Simulation summary

r²SCAN gives SnHfRh2 (space group I4/mmm) a volume of 16.7 Å3/atom.